Computed values

We ran LAK on r2SCAN geometries on an In atom (neighbours O at 2.05, 2.07, 2.11 and 2.12 Å; nearest metal Zn at 3.09 Å; 2.28 Å from the defect) at an O vacancy (charge +1; the missing O was bonded to 1 In, 1 Ga and 2 Zn; nearest metals Ga at 1.8 Å, Zn at 2.0 Å, In at 2.3 Å, Zn at 2.6 Å and Ga at 3.5 Å) in low-density a-InGaZnO4 model with ρ = 5.53 g·cm⁻³ (remark: not checked against measurements; a learned potential made the glass; the isotropic part lacks core polarization; this form is never the stable one in HSE06) and found that its a_iso(¹¹⁵In) is 343 MHz, its ¹¹⁵In HFCC (smallest-magnitude principal component) is 329 MHz, its A_mid(¹¹⁵In) (hyperfine principal value of intermediate magnitude) is 332 MHz and its largest-magnitude principal value of the ¹¹⁵In hyperfine tensor is 368 MHz.